[r²SCAN] tetragonal Ge2 Nb1 [I4/mmm, tetragonal]: energy of formation = -0.24 eV/atom; vs measured: Ge2 Nb1 (P6222): formation enthalpy = -20.8 kcal/mol (298 K)
[r²SCAN] VAgAl2 [P4/mmm]: energy of formation = -0.16 eV/atom
[r²SCAN+U] cubic Ba2 Co1 Np1 O6 [Fm3̄m, cubic]: energy of formation = -2.87 eV/atom
[r²SCAN] rhombohedral Ag6 Pt1 [R3̄m, rhombohedral]: energy of formation = 0.02 eV/atom
[r²SCAN] tetragonal ordered ZrIn₀.₈Ga₀.₂ [P4/mmm, tetragonal]: energy of formation = -0.47 eV/atom
[r²SCAN+rVV10] KAuBr2 [R-3m]: energy of formation = -0.93 eV/atom
[r²SCAN+rVV10] monoclinic Na2 Np1 Se4 Sn1 [P2/m, monoclinic]: energy of formation = -1.27 eV/atom
[r²SCAN] Ir2Sn3 [P63/mmc]: energy of formation = -0.26 eV/atom
[r²SCAN+U] KSr2PuO6 [P21/c]: energy of formation = -2.75 eV/atom
[r²SCAN+U] triclinic Cu1 Eu2 O14 S2 Te2 [P1̄, triclinic]: energy of formation = -1.92 eV/atom
[r²SCAN] tetragonal Mo3 V5 [P4/mmm, tetragonal]: energy of formation = -0.10 eV/atom
[r²SCAN] LiLaSn2 [Cmcm]: energy of formation = -0.71 eV/atom